DFT results

According to PBE, Cu3TeS3Cl (R3m) has a net magnetization of 0.00 μB per atom. At the r2SCAN level, NaPbLaO4 (Pmc21, #26) shows a K_0 of 95 GPa. According to r2SCAN, Fe2Be (I4/mcm, #140) has a maximum atomic magnetic moment μ_max of 2.67 μ_B, a saturation magnetization of 1.87 T, an unsigned degree of spin polarisation at E_F of 34 % and an energetic preference for ferromagnetism over the lowest-lying alternative ordering of 179 meV per magnetic atom. At the r2SCANh level, K4ScCr2F12 (Fdd2, #43) shows a theoretical VBM–CBM gap of 2.62 eV. At the r2SCAN level, HgPtF4 (I4/mcm, #140) shows a net magnetization of 0.00 μB per atom. At the PBE level, CrVO(PO4) (C2/c, #15) shows a theoretical minimum direct energy gap of 0.14 eV. According to r2SCAN, Li4CrMn2P3 (C2/m) has an enthalpy of formation of -0.67 eV atom⁻¹. According to r2SCAN+rVV10, Tl2HfS3 (P21/m, #11) has a mass per unit volume of 7.54 g/cm³, a decomposition energy (negative if stable) of -13 meV/atom and an E_coh of 4.61 eV atom⁻¹. At the LDA level, SrPd5Si3 (Cmcm, #63) shows a cell volume per atom of 16.6 Å³ per atom. According to PBE, Sc3Ge (Pm-3m, #221) has a maximum atomic magnetic moment μ_max of 0.46 μ_B, a saturation magnetization of 0.27 T, an unsigned degree of spin polarisation at E_F of 26 % and an energetic preference for ferromagnetism over the lowest-lying alternative ordering of 16 meV per magnetic atom. At the r2SCAN+rVV10 level, PbGe7Te8 (R3m, #160) shows an enthalpy of formation of -0.08 eV atom⁻¹. At the r2SCAN level, BaGdAuSe3 (Cmcm) shows a theoretical minimum direct energy gap of 1.78 eV. At the r2SCAN level, K2C2O5 (P1) shows a net magnetization of 0.00 μB per atom. At the r2SCAN+rVV10 level, LiAgAl2S4 (Pc, #7) shows an enthalpy of formation of -1.18 eV atom⁻¹. At the r2SCAN+U level, MnRuCl6 (R-3, #148) shows a net magnetization of 0.00 μB per atom. According to r2SCAN+rVV10, Cs2CdIBr3 (Cc) has a net magnetization of 0.00 μB per atom.